Cu at the Σ5 (210)[001] symmetric tilt grain boundary in fcc Al (one solute atom per 0.89 nm²) was studied in RPBE (remark: the same calculation in r2SCAN missed its lab check), where its segregation energy from a substitutional site in bulk Al (negative if bound) (most stable site) equals -0.47 eV. Within harmonic transition-state theory on r²SCAN+rVV10//rev-vdW-DF2, O atom transfer from adsorbed MoOI3 to the Si-terminated (112) surface of tetragonal MoSi2, leaving MoI3* (remark: the same calculation in rev-vdW-DF2 missed its lab check on barriers; the saddle has no imaginary mode on a rigid slab; further bonds break past the saddle) is found to have a log10 of the forward rate constant in s⁻¹ (200 °C) of 10.7, a log10 of the forward rate constant in s⁻¹ (300 °C) of 11.0, a log10 of the forward rate constant in s⁻¹ (400 °C) of 11.2 and a log10 of the backward rate constant in s⁻¹ (300 °C, per site at unit coverages) of 4.2. Within DD-RSH-CAM, a Sc substitutional on C (ScC) in 4H-SiC (space group P6_3mc, no. 186) (lattice site of multiplicity 2 and Wyckoff letter b, bonded to 4 Si, bond lengths averaging 1.88 Å) (remark: a lower state may be missing; a charge may not be stable; this method missed its lab check on levels) is found to have a zero phonon line (hole capture at charge -1) of 3.02 eV, a relaxation energy (hole capture at charge -1) of 0.45 eV, a mean phonon energy (hole capture at charge -1) of 46 meV, a lower bound on the Huang Rhys factor (hole capture at charge -1) of 9.8, a classical barrier to nonradiative capture (hole capture at charge -1) of 3.63 eV and an emission peak if radiative (hole capture at charge -1) of 2.57 eV. zb-Al0.75Sc0.25N:B with B on 4.17% of cation sites (fully relaxed, single Al34Sc12B2N48 SQS) was studied in HSE06 on r²SCAN+rVV10 geometries (remark: this method missed its lab check), where its computed band gap (counting any defect levels) equals 3.97 eV. the aqueous oxidation of the Si-Si bond of Si(SiH3)(PH2)(OH)-SiH3 (a cluster model of silicon with phosphorus) by H2O2 (3 more waters included explicitly, 1 mol dm⁻³ etchant, oxidation proceeds stepwise) was studied in ωB97M-V/SMD//B3LYP-D4 (remark: this method missed its lab check), where its Gibbs energy of the reactant complex relative to the separated reactants (25 °C) equals 26.9 kJ/mol, its Gibbs energy of the first transition state relative to the separated reactants (Si-O forms and 2 H transfers, 25 °C) equals 110.3 kJ/mol, its Gibbs energy of the intermediate relative to the separated reactants (adduct, 25 °C) equals 78.4 kJ/mol, its Gibbs energy of the second transition state relative to the separated reactants (Si-O forms, Si-Si breaks, O-O breaks and 2 H transfers, 25 °C) equals 91.8 kJ/mol and its Gibbs energy of the product complex relative to the separated reactants (25 °C) equals -509.4 kJ/mol. Within PBEsol + transition-state theory with r²SCAN vibrations, Ta adatom on D0_22 Al3Ta(101) (Al-terminated) (bulk-truncated surface, most stable termination) (remark: the same calculation in r2SCAN missed its lab check on pure metals' adatoms; its lowest form is Ta on Al's site plus Al adatom; a lower path may exist; this ideal face wouldn't be stable in equilibrium) is found to have a log10 of the defect's own diffusion coefficient in cm²/s at 300 °C (across [010]) of -23.6, a log10 of the surface mass-transport diffusivity δD in cm³/s at 100 °C (across [010], stoichiometric crystal) of -46.6, a log10 of the surface mass-transport diffusivity δD in cm³/s at 300 °C (across [010], stoichiometric crystal) of -34.0 and a log10 of the surface mass-transport diffusivity δD in cm³/s at 400 °C (across [010], stoichiometric crystal) of -30.5. The removal of one surface atom as CuI2(g) on Cu(111) + 9.1 I/nm² (adsorbed on the bare surface) (cell area 0.66 nm²) was studied in RPBE//r²SCAN+rVV10 (remark: not checked against measurements; a rebuilt layer, which a real surface needn't reach; an upper bound), where its removal energy (at the easiest site found, with any ligands taken from the surface) equals 0.04 eV. defect complex of Al_In and H near the interface of amorphous HfO2 on amorphous In3GaZn2O8 (z = 3.3 Å into amorphous In3GaZn2O8, with z = 0 at interface 1) was studied in DFT-HSE06 (remark: one site in one model; includes a wider rearrangement of the stack; its depth differs with its charge; not checked against measurements), where its binding energy (positive if bound) relative to interstitial H 6.3 Å into the amorphous In3GaZn2O8 (Fermi level at the VBM of amorphous In3GaZn2O8) equals -0.55 eV. Within DFT-r2SCAN, O on N's site in wurtzite GaN (space group P63mc) is found to have a Bader charge of the O atom (defect charge +1) of -1.34 e. Within PBE0-D3(BJ), gaseous TeMeI is found to have a Te-C distance (centre to ligand) of 2.134 Å, a Te-I distance (centre to ligand) of 2.687 Å, an intrinsic atomic orbital charge on the central Te of 0.26 e and a Bader charge on the central Te of 0.40 e. the abstraction SiCl(CH3)3(g) + H(g) → SiCl(CH2)(CH3)2(g) + H2(g) was studied in ωB97X-D3(BJ), where its C-H distance (reacting bond in the first reactant) equals 1.10 Å, its C-H Mayer bond order (reacting bond in the first reactant) equals 0.93 and its Hirshfeld charge on the C at the reaction site in the first reactant equals -0.24 e. Within DFT-r2SCAN, B at the coincidence interface of Mo(110) with N-terminated WC-type TaN(0001) (most stable interstitial site, one solute atom per 1.05 nm², matched at 15:14 surface cells, rotated by 0.4°, TaN strained by 1.4% and -0.7%) (remark: not checked against measurements; an idealized interface, with no sites tried inside the TaN) is found to have a segregation energy from an interstitial site in bulk Mo (negative if bound) of -1.99 eV. Within DFT-PBEsol, wurtzite GaN with 33.3% Sc on the cation sublattice ((0001) film, equibiaxial strain -1%, one SQS realization (Ga32Sc16N48), lowest unconstrained path found for polarization switching in 48 f.u.) (remark: not checked against measurements) is found to have a switching barrier of 84.1 meV per formula unit. Within rev-vdW-DF2, Ru(CO) on the (10-11) surface of ruthenium (remark: this method missed its lab check) is found to have a formation energy (against Ru(s), CH4(g), H2O(g) and H2(g)) of 1.46 eV. Within HSE06 on r²SCAN geometries, an O atom (neighbours Ga at 1.85 Å (which has 4 O), Zn at 1.93 Å (4 O), Zn at 1.98 Å (5 O); 2.59 Å from the defect) at interstitial H (charge 0; as H on metal; nearest metals Zn at 1.7 Å, Ga at 2.3 Å, Ga at 2.6 Å, Ga at 2.9 Å and Ga at 3.0 Å) in amorphous In-Ga-Zn oxide (In:Ga:Zn = 1:2:1) (remark: a learned potential made the glass; this form is never the stable one in HSE06) is found to have a net s spin on the atom (in its PAW sphere) of 0.003 electrons and a net p spin on the atom (in its PAW sphere) of 0.075 electrons. an adlayer of iPr-dad on Co/Si-terminated CoSi(100) (1.56 nm² cell, iPr-dad: 1,4-diisopropyl-1,4-diazabutadiene) was studied in rev-vdW-DF2, where its work function (0.6 per nm²) equals 3.91 eV, its mean Bader charge per adsorbate (0.6 per nm²) equals -1.46 e, its work function (1.3 per nm²) equals 3.42 eV, its mean Bader charge per adsorbate (1.3 per nm²) equals -1.50 e, its work function (1.9 per nm²) equals 3.48 eV and its mean Bader charge per adsorbate (1.9 per nm²) equals -1.36 e. Within CCSD(T)//ωB97X-D3(BJ), gaseous ZnClBr (name: bromochlorozinc) (remark: not checked against measurements) is found to have an adiabatic ionization energy of 10.96 eV, a vertical electron affinity of 0.34 eV, an adiabatic electron affinity of 1.09 eV and an anion vertical detachment energy of 2.35 eV. Within HSE06 ΔSCF on r²SCAN+rVV10 geometries, an O atom (bonded to H and C; donating an H bond to O) of intact adsorbed acetic acid on hydroxylated (-111) face of monoclinic-phase HfO2 bearing 2.3 terminal and 2.3 bridging OH groups per square nanometer (surface coverage 0.76 nm⁻²) (remark: its lab check passed, but had no case like this; at best metastable, as a reacted form is lower) is found to have a core-level O 1s binding energy (from the vacuum level of the adsorbate-free surface, calibrated to one measured line) of 538.26 eV and a core-level O 1s binding-energy shift (relative to the substrate's own line) of 3.06 eV. low-density amorphous InGaZnO4 (5.24 g/cm³) with an O vacancy (mean of the samples) was studied in DD-PBE0 (remark: a learned potential made the glass; not checked against measurements), where its long-range migration barrier from the deepest site (charge +2) equals 1.76 eV. GaAs (F-43m) with Si on 6.25% of the Ga sites (1.4×10²¹ cm⁻³) (periodic array of neutral dopants, at the undoped r2SCAN lattice, no spin-orbit coupling) was studied in LAK on r²SCAN geometries (remark: not checked against measurements), where its number of free electrons per dopant equals 1. Within CCSD(T)//PBE0-D3(BJ), the gas-phase reaction PbCl → Pb + Cl (remark: spin-orbit coupling is treated only roughly) is found to have a bond dissociation enthalpy at 298 K of 298.9 kJ/mol. BCl3 on the (111) surface of rhodium was studied in detailed balance with unit sticking on rev-vdW-DF2 (remark: this method missed its lab check on binding energies), where its log10 of the desorption rate constant in s⁻¹ (200 °C) equals 1.9, its log10 of the desorption rate constant in s⁻¹ (300 °C) equals 4.4 and its log10 of the desorption rate constant in s⁻¹ (400 °C) equals 6.1. An In atom (with a share of the trapped electrons; neighbours O at 2.11, 2.17, 2.33, 2.37 and 2.44 Å; nearest metal Ga at 2.60 Å; 2.51 Å from the defect) at interstitial H (charge -1; as a hydroxyl; nearest metals In at 2.4 Å, In at 2.5 Å, In at 2.6 Å, Ga at 2.8 Å and In at 3.1 Å) in a-InGaO (In:Ga = 2:1) was studied in DFT-r2SCAN (remark: not checked against measurements; a learned potential made the glass; the structure isn't a minimum in HSE06; it may ionize in a larger cell; metals trap two of the electrons, and in HSE06 such forms are almost never as stable as charge +1; without the cell's charged background, about 0.2 eV higher per unit of positive charge; with the core hole its sign may differ), where its initial-state In 1s binding-energy shift (relative to its element's mean in the defect-free film) equals -0.18 eV and its initial-state In 1s binding-energy shift (relative to the same atom without the defect) equals -0.03 eV. Within r²SCAN+rVV10, the reaction C5H7O2* + H* → Hacac at a full inhibitor layer of acetylacetone (enol) (bound by Hacac + OH* → C5H7O2* + H2O; 3.1 per nm²) on amorphous Ta2O5 with 4.7 OH per 100 Å² of surface (supercell area of 1.27 nm²) (remark: one patch of a glass that a learned potential made; other bonds change too; the slab has a lower form) is found to have a Bader charge of the reacting H atom at the transition state of 0.64 e.